## Si (Fd-3m), ordered alloy formed by replacing 1 out of every 32 Si atoms with Ge, neutral Si<sub>31</sub>Ge supercell, space group I-43m, (111)[11-2] shear, all other stress components relaxed
PBEsol results
Cauchy shear stress at 21% shear strain: 6.25 GPa
Cauchy shear stress at 24.5% shear strain: 6.53 GPa
Cauchy shear stress at 28% shear strain: 6.64 GPa
Cauchy shear stress at 31.5% shear strain: 6.49 GPa